Computed values

ditantalum silicide (Ta$_{2}$Si) in I4/mcm, under uniaxial strain of +2.4% in the [110] direction, other dimensions fixed by r²SCAN => ⟨d$_{NN}$⟩ 2.610 Å, shortest Si nearest-neighbour distance 2.522 Å, distance from silicon to the furthest atom in its first coordination sphere 2.671 Å
C$_{12}$H$_{10}$Cl$_{2}$CdN$_{2}$O$_{4}$ in P-1 by HSE06+D3(BJ) => calculated bandgap 3.87 eV
W$_{7}$Co$_{6}$ in R-3m, biaxial ε$_{∥}$ = +1.2%, (10-10) plane by EAM (force field) => V/N 14.4 Å^3/atom
SrAg$_{4}$ in I4/mmm by AM05 => density of electronic states g(E) within roughly 0.2 eV on either side of the Fermi level 0.352 states/eV per atom
LaPd in Pnma by PET-OMat-S (machine-learned potential) => V/N 25.7 Å^3/atom
Pd$_{2}$Te$_{3}$ in R-3m by SG4 => density of electronic states g(E) within roughly 0.2 eV on either side of the Fermi level 0.402 states/eV per atom
PdCu$_{3}$Au in Cm, pressure: 4 GPa by EAM (force field) => V/N 13.2 Å^3/atom
KNaSe in P4/nmm by r²SCAN => calculated direct band gap 2.701 eV
YTaGe in I4/mmm by PET-MAD-S 1.6 (machine-learned potential) => V/N 21.3 Å^3/atom
triclinic MnC18N5H16O4 in P-1, +1.5% uniaxial strain along [001] by rVV10 (remark: doubtful: the cell isn't fully relaxed) => directionally averaged hole effective mass (harmonic mean) 1.355 m_0, largest on-site spin moment 3.199 Bohr magnetons, E$_{strained}$ − E$_{unstrained}$ 0.274 meV/atom, σ$_{uniaxial}$ (tensile > 0) 0.581 GPa
VW$_{3}$Se$_{7}$Te in P3m1 by r2SCAN+D3(BJ) => elastic constant C$_{13}$ 10.44 GPa, elastic constant C$_{33}$ 51.23 GPa, elastic constant C$_{44}$ 15.39 GPa, largest on-site spin moment 1.024 Bohr magnetons, ν$_{H}$ 0.218
NiPdIn2 in Pmmm, Pmmm order by SevenNet-0 (machine-learned potential) => formation enthalpy -0.31 eV/atom